Simulation summary

Calculations on CaLa₄N₄ (calcium lanthanum nitride) [I4/m] with r2SCAN meta-GGA yield a calculated band gap Eg of 0.00 eV. With HSE06 hybrid DFT, we obtain for I₂N₂Sr [C2/m] a calculated band gap Eg of 5.18 eV. Calculations on AlLiPo₂ [I4̄2d] with HSE06 hybrid DFT yield a calculated band gap Eg of 2.05 eV. With r2SCAN meta-GGA, we obtain for C₂Ge₂TaTi₃ [P3m1] a calculated band gap Eg of 0.00 eV. With HSE06 hybrid DFT, we obtain for KTlCuBr₆ (potassium thallium copper bromide) [P1] a calculated band gap Eg of 2.17 eV. With r2SCAN+rVV10, we obtain for KNaGa₂Br₈ (potassium sodium gallium bromide) [R3̄] a calculated band gap Eg of 4.05 eV. Calculations on the Y-Fe compound YFe₅ [F4̄3m] with r2SCAN meta-GGA yield a calculated band gap Eg of 0.00 eV. Calculations on the Ni-Au compound NiAu₃ [P4/mmm] with r2SCAN meta-GGA yield a calculated band gap Eg of 0.00 eV. Calculations on BeO₇Si₂Sr₂ [P4̄2₁m] with r2SCAN meta-GGA yield a calculated band gap Eg of 5.71 eV. With HSE06 hybrid DFT, we obtain for N₆Na₃O₁₂Rh [R3̄m] a calculated band gap Eg of 4.42 eV. Calculations on Sr2Ag2Al [Fdd2] with r2SCAN meta-GGA yield a calculated band gap Eg of 0.00 eV. Calculations on C₉H₁₁Cl₃N₆Pt [P2₁/m] with HSE06 hybrid DFT yield a calculated band gap Eg of 3.64 eV. Calculations on PrSmCl₃ (praseodymium samarium chloride) [C2/m] with r2SCAN+rVV10 (remark: 4f levels left out) yield a calculated band gap Eg of 0.64 eV. Calculations on Pu2TcIn [P4/mmm] with r2SCAN meta-GGA yield a calculated band gap Eg of 0.00 eV. With r2SCAN+rVV10, we obtain for Hf₃Te₄ (hafnium telluride) [C2/m] a calculated band gap Eg of 0.00 eV. In the lab, S2W (P63/mmc) shows a band gap of 1.35 eV (layer-type). Calculations on 2H-S₂W with HSE06 hybrid DFT yield a calculated band gap Eg of 1.66 eV. Calculations on the Ca-Pt-Al compound Ca₂Pt₂Al [Immm] with r2SCAN meta-GGA yield a calculated band gap Eg of 0.00 eV. With r2SCAN meta-GGA, we obtain for the Ti-Ni-Zn compound Ti₄Ni₅Zn [P4/mmm] a calculated band gap Eg of 0.00 eV. Calculations on Pd₇Sb₂Te₂Zn [I4/mmm] with r2SCAN meta-GGA yield a calculated band gap Eg of 0.00 eV. With HSE06 hybrid DFT, we obtain for Cu2SiTe2Se [Cmc21] a calculated band gap Eg of 1.01 eV. Calculations on Hf3Fe2Rh [P4/mmm] with r2SCAN meta-GGA yield a calculated band gap Eg of 0.00 eV. Calculations on Cu₂AuF₆ (copper gold fluoride) [C2/c] with HSE06 hybrid DFT yield a calculated band gap Eg of 2.83 eV. With HSE06 hybrid DFT, we obtain for CrF₄ (chromium fluoride) [I4₁md] a calculated band gap Eg of 3.27 eV. Calculations on the Ba-Mg-Cu-Zn compound Ba₂MgCuZn₂ [Ibam] with r2SCAN meta-GGA yield a calculated band gap Eg of 0.00 eV. With HSE06 hybrid DFT, we obtain for Ca2YNbO6 [Pc] a calculated band gap Eg of 5.40 eV. With r2SCAN meta-GGA, we obtain for the Ca-Mn-Rh compound CaMnRh [P4/nmm] a calculated band gap Eg of 0.00 eV. Calculations on LiMgPdSb [F-43m] with HSE06 hybrid DFT yield a calculated band gap Eg of 0.00 eV. Calculations on Na₂PuZr₂S₆ (sodium plutonium zirconium sulfide) [C2/m] with HSE06 hybrid DFT yield a calculated band gap Eg of 0.00 eV. Calculations on C₄H₁₂O₆P₂ [P1̄] with HSE06 hybrid DFT yield a calculated band gap Eg of 8.00 eV. Calculations on the Ni-Cu compound NiCu [P6₃/mmc] with r2SCAN meta-GGA yield a calculated band gap Eg of 0.00 eV. Calculations on Sc2Mg2AuHgZn2 [P-4m2] with r2SCAN meta-GGA yield a calculated band gap Eg of 0.00 eV. Calculations on C₁₂H₁₀Co₂O₁₁S₂ [C2/c] with HSE06 hybrid DFT yield a calculated band gap Eg of 3.41 eV.